Simulation summary

When the complex formed by a substitutional silicon impurity at the aluminum site and a vacant aluminum site in wurtzite aluminium nitride in P6$_3$mc, no. 186 (charge +1, spin 3/2, about C1 symmetry, nucleus: N with 3 Al at 1.87 to 1.89 Å, 3.52 Å from the atom with the most spin, mean of 2 alike) is calculated with r2SCAN on HSE06 geometries (remark: the ground state is unsure; in a test radical the isotropic part was over 25% off the all-electron value), the a$_{iso}$(¹⁴N) is 16.4 MHz and the ¹⁴N dipolar HFCC A$_{dip}$ (A∥ = A$_{iso}$ + 2A_dip) is 12.1 MHz. When N on O's site next to N on O's site in Si2N2O in Cmc21 (charge +1, spin 1/2, about Cs symmetry, nucleus: N with 3 Si at 1.71 to 1.74 Å, 3.66 Å from the atom with the most spin, mean of 2 alike) is calculated with PBEsol on HSE06 geometries, the a$_{iso}$(¹⁴N) is 3.49 MHz, the ¹⁴N dipolar HFCC A$_{dip}$ (A∥ = A$_{iso}$ + 2A_dip) is 0.85 MHz, the ¹⁴N quadrupole coupling constant e²qQ/h is -2.02 MHz and the integrated spin magnetization in the atom's Voronoi volume is 0.016 electrons. We ran DD-PBE0 on HSE06 geometries on the complex formed by a substitutional calcium impurity at the gallium site and a substitutional phosphorus impurity at the nitrogen site in alpha-gallium mononitride (charge 0, spin 1/2, about C3v symmetry, nucleus: N with 4 Ga at 1.95 to 1.97 Å, 3.13 Å from the atom with the most spin, mean of 3 alike) and found that its a$_{iso}$(¹⁴N) is 7.01 MHz, its ¹⁴N dipolar HFCC A$_{dip}$ (A∥ = A$_{iso}$ + 2A_dip) is 3.34 MHz, its ¹⁴N quadrupole coupling constant e²qQ/h is 0.44 MHz and its integrated spin magnetization in the atom's Voronoi volume is 0.062 electrons. When the complex formed by a substitutional silicon impurity at the boron site and the hydrogen interstitial in cubic boron nitride (charge +1, spin 1/2, about C3v symmetry, nucleus: N with 4 B at 1.56 to 1.60 Å and 1 H at 1.79 Å, 1.79 Å from the atom with the most spin, mean of 3 alike) is calculated with HSE (remark: this charge is never the stable one), the a$_{iso}$(¹⁴N) is 18.3 MHz, the ¹⁴N dipolar HFCC A$_{dip}$ (A∥ = A$_{iso}$ + 2A_dip) is 3.33 MHz, the ¹⁴N quadrupole coupling constant e²qQ/h is -0.41 MHz, the asymmetry parameter η is 0.74, the integrated spin magnetization in the atom's Voronoi volume is 0.054 electrons and the N$_s$↑ − N$_s$↓ in the atom's PAW sphere is 0.007 electrons. We ran DD-PBE0 on HSE06 geometries on the complex formed by a substitutional nitrogen impurity at the oxygen site and a substitutional nitrogen impurity at the oxygen site in hexagonal lanthanum(III) oxide in P$\bar{3}$m1, no. 164 (charge +2, spin 1, on the O site with 6 La at a mean 2.73 Å and the O site with 4 La at a mean 2.39 Å, about Cs symmetry, nucleus: N with 1 N at 1.26 Å and 3 La at 2.46 to 2.61 Å, part of the defect, 1.26 Å from the atom with the most spin) and found that its a$_{iso}$(¹⁴N) is 7.71 MHz, its ¹⁴N dipolar HFCC A$_{dip}$ (A∥ = A$_{iso}$ + 2A_dip) is -10.5 MHz and its integrated spin magnetization in the atom's Voronoi volume is 0.806 electrons. We ran HSE on F on O's site next to N on O's site in HfO2 in Pca21 (charge -1, spin 1/2, on the O site with 3 Hf at a mean 2.10 Å and the O site with 4 Hf at a mean 2.18 Å, about C1 symmetry, nucleus: N with 4 Hf at 2.09 to 2.20 Å, part of the defect, 4.64 Å from the atom with the most spin) (remark: this charge is never the stable one; the electron may be partly the host's own) and found that its a$_{iso}$(¹⁴N) is -0.03 MHz, its ¹⁴N dipolar HFCC A$_{dip}$ (A∥ = A$_{iso}$ + 2A_dip) is 0.03 MHz, its ¹⁴N quadrupole coupling constant e²qQ/h is 0.68 MHz, its asymmetry parameter η is 0.51 and its integrated spin magnetization in the atom's Voronoi volume is 0.000 electrons. We ran HSE on a substitutional nitrogen impurity at the oxygen site in bixbyite indium sesquioxide in Ia$\bar{3}$, no. 206 (charge +2, spin 1/2, about C1 symmetry, nucleus: N with 1 O at 1.39 Å and 3 In at 2.29 to 2.32 Å, part of the defect and with the most spin) and found that its a$_{iso}$(¹⁴N) is 26.5 MHz, its ¹⁴N dipolar HFCC A$_{dip}$ (A∥ = A$_{iso}$ + 2A_dip) is 33.5 MHz, its ¹⁴N quadrupole coupling constant e²qQ/h is -6.56 MHz, its asymmetry parameter η is 0.52, its integrated spin magnetization in the atom's Voronoi volume is 0.645 electrons and its N$_s$↑ − N$_s$↓ in the atom's PAW sphere is 0.017 electrons. We ran PBEsol on HSE06 geometries on the complex formed by a substitutional nitrogen impurity at the oxygen site and a substitutional nitrogen impurity at the oxygen site in rutile tin(IV) oxide in P4$_2$/mnm, no. 136 (charge -1, spin 1/2, about Cs symmetry, nucleus: N with 3 Sn at 2.10 to 2.11 Å, part of the defect and with the most spin) and found that its a$_{iso}$(¹⁴N) is 20.3 MHz, its ¹⁴N dipolar HFCC A$_{dip}$ (A∥ = A$_{iso}$ + 2A_dip) is 32.3 MHz, its ¹⁴N quadrupole coupling constant e²qQ/h is 2.41 MHz and its integrated spin magnetization in the atom's Voronoi volume is 0.733 electrons. We ran DD-PBE0 on HSE06 geometries on the complex formed by a substitutional nitrogen impurity at the oxygen site and a substitutional zinc impurity at the aluminum site in alpha-aluminium oxide (charge -1, spin 1/2, about C1 symmetry, nucleus: N with 3 Al at 1.86 to 1.94 Å and 1 Zn at 2.20 Å, part of the defect and with the most spin) and found that its a$_{iso}$(¹⁴N) is 20.6 MHz, its ¹⁴N dipolar HFCC A$_{dip}$ (A∥ = A$_{iso}$ + 2A_dip) is 37.9 MHz, its ¹⁴N quadrupole coupling constant e²qQ/h is 6.33 MHz and its integrated spin magnetization in the atom's Voronoi volume is 0.815 electrons. We ran r2SCAN on HSE06 geometries on C on N's site next to Mg on Si's site in beta-Si3N4 in P63/m (charge 0, spin 1/2, on the N site with 3 Si at a mean 1.73 Å, about C1 symmetry, nucleus: N with 3 Si at 1.71 to 1.72 Å, 2.56 Å from the atom with the most spin) (remark: in a test radical the isotropic part was over 25% off the all-electron value) and found that its a$_{iso}$(¹⁴N) is 4.49 MHz and its ¹⁴N dipolar HFCC A$_{dip}$ (A∥ = A$_{iso}$ + 2A_dip) is 2.82 MHz. We ran DD-PBE0 on HSE06 geometries on the complex formed by a substitutional nitrogen impurity at the oxygen site and a substitutional nitrogen impurity at the oxygen site in anatase titanium(IV) oxide in I4$_1$/amd, no. 141 (charge -1, spin 1/2, about C1 symmetry, nucleus: N with 3 Ti at 1.87 to 1.92 Å, part of the defect, 2.7 Å from the atom with the most spin) (remark: this charge is never the stable one) and found that its a$_{iso}$(¹⁴N) is 8.55 MHz, its ¹⁴N dipolar HFCC A$_{dip}$ (A∥ = A$_{iso}$ + 2A_dip) is 5.69 MHz, its ¹⁴N quadrupole coupling constant e²qQ/h is 1.91 MHz and its integrated spin magnetization in the atom's Voronoi volume is 0.120 electrons. We ran HSE on the complex formed by a substitutional calcium impurity at the yttrium site and a substitutional nitrogen impurity at the oxygen site in cubic yttrium(III) oxide in Ia$\bar{3}$, no. 206 (charge +1, spin 1/2, on the Y site with 6 O at a mean 2.28 Å, about C1 symmetry, nucleus: N with 1 O at 1.39 Å, 1 Ca at 2.36 Å and 2 Y at 2.45 to 2.61 Å, part of the defect and with the most spin) and found that its a$_{iso}$(¹⁴N) is 23.4 MHz, its ¹⁴N dipolar HFCC A$_{dip}$ (A∥ = A$_{iso}$ + 2A_dip) is 35.0 MHz, its ¹⁴N quadrupole coupling constant e²qQ/h is -7.56 MHz, its asymmetry parameter η is 0.41, its integrated spin magnetization in the atom's Voronoi volume is 0.714 electrons and its N$_s$↑ − N$_s$↓ in the atom's PAW sphere is 0.017 electrons.